HSE06 run on silicon monovacancy near the interface of Si3N4 with the (001) face of silicon, depth 1.1 Å in Si (interface 2), 2 N + 2 Si coordination (remark: one site in one model; includes a wider rearrangement of the stack; this method missed its lab check) finished: effective correlation energy U (charge -1) = 0.35 eV
transition-state theory on rev-vdW-DF2//r2SCAN+rVV10 run on a-SiO2 (4.1 Si-CH3/nm²), reaction HfCl4 → HfCl3* + Cl* (opening one of the surface's Si-O bonds), lateral cell area 1.45 nm², under 10 Pa of gas (remark: this method missed its lab check on sticking probabilities; an unconfirmed saddle; may include the release of crowding strain; one patch of a glass that a learned potential made; the slab may have a lower form; with estimated vibrations) finished: Arrhenius activation energy of the reaction from the adsorbed state (250 °C) = 1.82 eV, log10 of the rate constant of the reaction from the adsorbed state in s⁻¹ (250 °C) = -4.3, log10 of the reverse rate constant in s⁻¹ (250 °C) = -9.7, log10 of the reaction probability per collision (250 °C) = -14.8
PBEsol at r2SCAN's lattice run on 4H-SiC, H(i)-Ge(Si) pair, 4H, q = +1, Cs symmetry finished: bond length H-C (at the defect) = 1.134 Å
r2SCAN-D4//ωB97X-D3(BJ) run on gas-phase dissociation AlMe(NHtBu) → AlMe + NHtBu (remark: not checked against measurements) finished: bond dissociation energy at 0 K = 2.85 eV
r2SCAN run on amorphous InGaZnO4, O atom (bonded to 2 Ga and 1 Zn; 3.82 Å from the defect) at an O vacancy (charge 0; the missing O was bonded to 2 Ga and 1 Zn; nearest metals Ga at 1.6 Å, Ga at 1.6 Å, Zn at 2.0 Å, Zn at 3.8 Å and In at 3.8 Å) (remark: not checked against measurements; a learned potential made the glass; with the core hole its sign may differ) finished: initial-state O 1s binding-energy shift (relative to its element's mean in the defect-free film) = 0.68 eV, initial-state O 1s binding-energy shift (relative to the same atom without the defect) = -0.01 eV
r2SCAN+rVV10 run on hydroxylated monoclinic HfO2(-111), with 2.3 terminal OH, 2.3 bridging OH and 2.3 H2O per nm², reaction O-H* + SiMe3(NMe2) → O-SiMe3* + HNMe2 (first ligand exchange), in-plane supercell area of 1.31 nm² finished: highest occupied level of the slab (before the step, relative to vacuum) = -6.56 eV, lowest unoccupied level of the slab (before the step, relative to vacuum) = -1.74 eV, change in the cell's outward dipole (at the transition state, from the surface before the step) = 0.54 e Å
rev-vdW-DF2 run on Ru(10-15) with adsorbed COOH (remark: this method missed its lab check) finished: formation energy (against H2O(g), CH4(g) and H2(g)) = 0.77 eV
rev-vdW-DF2//r2SCAN+rVV10 run on bare (001) face of TiSi2 in the C54 structure (Strukturbericht notation), Hf(NO3)4 adsorbed, A = 1.57 nm² per cell (remark: not checked against measurements; a lower, reacted state exists; a structure isn't fully relaxed; includes a rearrangement of the surface; its electronic state is in doubt; the slab has a lower form) finished: molecular adsorption energy (negative if bound) = -3.59 eV
ωB97M-V//ωB97X-D3(BJ) run on gaseous nPrNH2, name: propylamine finished: change in the cation's energy on relaxing from the neutral's geometry = -0.68 eV
r2SCAN molecular dynamics run on C (Fd-3m), recoiling C atom, [0.69 1 -0.38] recoil in a 184-atom cell at 0 K, 4-fold C coordination, launched 54° from the vector to a bonded neighbour, initial line of flight passing 0.8 Å from the C atom 4.3 Å ahead finished: greatest kinetic energy of any other atom (after a recoil of 42.8 eV) = 7.1 eV, greatest kinetic energy of any other atom (after a recoil of 46.9 eV) = 8.6 eV, greatest kinetic energy of any other atom (after a recoil of 51.4 eV) = 10.1 eV
rev-vdW-DF2 run on bare Mo(110) surface, ordered monolayer of the carboxylic acid C11H5F17O2 (R-COOH → RCOO* + ½ H2, R = 1H,1H,2H,2H-perfluorodecyl), Γ = 2.38 molecules nm⁻², 1/cell (remark: a carboxylate has bent over, and binds through its carbon too) finished: number of gauche bonds in the tails = 0 per cell, mean number of bonds to the surface = 6 per molecule, mean bond length from the molecule's O to the surface's Mo = 2.17 Å, mean bond length from the molecule's C to the surface's Mo = 2.49 Å
PBEsol on rescaled r2SCAN geometries run on CoSi2 (Fm-3m), free-standing 0.85 nm diameter [100] nanowire, 24 atoms per repeat, as Co8Si16, 300 K, current along the wire (remark: not checked against measurements; functionals differ widely on its moments) finished: ballistic conductance = 2.91 G₀, ballistic conductance per cross-sectional area = 0.400 ×10¹⁵ S/m², ratio to the bulk's ballistic conductance per area = 0.496, ratio to the bulk's conductivity (at the same constant relaxation time) = 0.169